Computed values

Ti3InO (space group Cmcm), at 6 GPa by GGA-PBEsol → density of states within about 0.2 eV of the Fermi energy 0.575 states/eV per atom
Pb2Ti3O8 (space group C2/m) by HLE16 → average electron effective mass 1.94 m_0
orthorhombic Cu₃Pt₂Co (space group Pmmm) by HSE06 hybrid DFT → net spin moment 0.4 μB per atom
monoclinic GaInAu₄Ag₂Mg₄ (space group P2/m) by GGA-PBEsol → E_f -0.4 eV/atom